We ran HSE06 on Zn4S3O [P3m1] (-2% biaxial strain in the (0001) plane) and found that its theoretical direct band gap is 1.807 eV.

When HfTiO4 [I-4m2] is calculated with PBEsol, the theoretical direct band gap is 2.532 eV.